Simulation summary

G0W0@ωB97X-D3(BJ)//ωB97X-D3(BJ) run on gaseous S(OMe)2, name: dimethoxosulfur (remark: not checked against measurements) finished: binding energy of occupied level 11 (counted from the highest, with levels of like energy grouped) = 20.5 eV, binding energy of occupied level 12 (counted from the highest, with levels of like energy grouped) = 23.0 eV, binding energy of occupied level 13 (counted from the highest, with levels of like energy grouped) = 24.0 eV, binding energy of occupied level 14 (counted from the highest, with levels of like energy grouped) = 31.7 eV, binding energy of occupied level 15 (counted from the highest, with levels of like energy grouped) = 32.9 eV
G0W0@ωB97X-D3(BJ)//ωB97X-D3(BJ) run on gaseous SiH2(NMe2)2, name: bis(dimethylamino)silane (remark: not checked against measurements) finished: binding energy of occupied level 11 (counted from the highest, with levels of like energy grouped) = 20.3 eV, binding energy of occupied level 12 (counted from the highest, with levels of like energy grouped) = 21.0 eV, binding energy of occupied level 13 (counted from the highest, with levels of like energy grouped) = 22.9 eV, binding energy of occupied level 14 (counted from the highest, with levels of like energy grouped) = 27.7 eV